Task: estimate the r²SCAN ΔSCF on r²SCAN+rVV10 geometries result for a C atom (bonded to H, N and C; one of 2 alike) of intact adsorbed pyridine on α-cristobalite SiO2(101) with 4.9 F per nm² (coverage 0.61 per nm²) (remark: not checked against measurements).
Answer: core-level C 1s binding-energy shift (relative to C bonded to H, N and C in gaseous pyridine) 1.07 eV, initial-state part of the C 1s shift (relative to C bonded to H, N and C in gaseous pyridine) 1.84 eV and final-state (screening) part of the C 1s shift (relative to C bonded to H, N and C in gaseous pyridine) -0.77 eV